alpha-TiAu by revTPSS -> electronic density of states near the Fermi level (within about 0.4 eV) 0.570 states/eV per atom
Pt2Fe3Si2 (C2/m, monoclinic) by r2SCAN+rVV10 -> electronic density of states near the Fermi level (within about 0.4 eV) 0.467 states/eV per atom, spin polarization around the Fermi energy -33.76 %, maximum local spin moment 2.725 Bohr magnetons
Pd8AgGa2 (C2/m, monoclinic) by PBEsol -> electronic density of states near the Fermi level (within about 0.4 eV) 0.586 states/eV per atom, G_H 49.68 GPa, Young's modulus (Voigt–Reuss–Hill average) 136.3 GPa, Hill-averaged Poisson ratio 0.372, aggregate compressional wave velocity V_P 4.635 km s⁻¹, polycrystalline transverse sound velocity 2.093 km s⁻¹
Ba2MgGa3Al4 (P-4m2), neutral Al vacancy (site 2 of 3), 30-atom cell by PBEsol -> electronic density of states near the Fermi level (within about 0.4 eV) 0.325 states/eV per atom
Si11C (P-4m2) by PBEsol -> electronic density of states near the Fermi level (within about 0.4 eV) 0.076 states/eV per atom
NbRu2NiAl2 (Amm2, orthorhombic), Ga at the Al position (Ga_{Al}) (next to 4 Al, 2 Nb, 4 Ni and 4 Ru), 12.5% Ga doping by PBEsol -> electronic density of states near the Fermi level (within about 0.4 eV) 0.554 states/eV per atom
Ca5Ga2Al (Fmmm, orthorhombic), neutral Ca vacancy (V_{Ca}) (8-fold site), cell size N_atoms = 32 by r2SCAN-L -> electronic density of states near the Fermi level (within about 0.4 eV) 0.831 states/eV per atom
SrPdZnGa2 (I-4m2, tetragonal), neutral Pd vacancy (V_{Pd}), cell size N_atoms = 25 by HISS -> electronic density of states near the Fermi level (within about 0.4 eV) 0.387 states/eV per atom
SrMgCu2 (P63/mmc, hexagonal), neutral Cu self-interstitial (Cu_{i}), cell size N_atoms = 32 by SG4 -> electronic density of states near the Fermi level (within about 0.4 eV) 0.472 states/eV per atom
NbCoPtAl (F222, orthorhombic) by PBEsol (remark: doubtful: the average over energy may be far from the value at the Fermi level itself, and can even change the other way) -> electronic density of states near the Fermi level (within about 0.4 eV) 0.587 states/eV per atom
Sn3Ge3Si (Cm, monoclinic), N at the Ge position (N_{Ge}) (site 3 of 6), 8.33% N doping by mBEEF -> electronic density of states near the Fermi level (within about 0.4 eV) 0.165 states/eV per atom
NbCrTe5 (P21/m, monoclinic) by PBEsol -> electronic density of states near the Fermi level (within about 0.4 eV) 0.348 states/eV per atom, spin polarization around the Fermi energy 28.47 %, maximum local spin moment 2.905 Bohr magnetons
antiperovskite Sc3InN, Lu at the In position (Lu_{In}), 25% Lu doping by BLYP (remark: doubtful: the average over energy may be far from the value at the Fermi level itself, and can even change the other way) -> electronic density of states near the Fermi level (within about 0.4 eV) 0.791 states/eV per atom
Ti2Ir6B (Fm-3m, cubic), vanadium at the Ti position, sublattice concentration 1/8 by optB88-vdW -> electronic density of states near the Fermi level (within about 0.4 eV) 0.506 states/eV per atom
La9Co2Sn3 (P-3m1, trigonal), neutral La vacancy (V_{La}) (13-fold site), cell size N_atoms = 28 by r²SCAN -> electronic density of states near the Fermi level (within about 0.4 eV) 0.751 states/eV per atom
Sb3AsTe3 (C2/m, monoclinic), neutral Te-on-Sb antisite defect (Te_{Sb}) (site 3 of 3), cell size N_atoms = 42 by rev-vdW-DF2 -> electronic density of states near the Fermi level (within about 0.4 eV) 0.268 states/eV per atom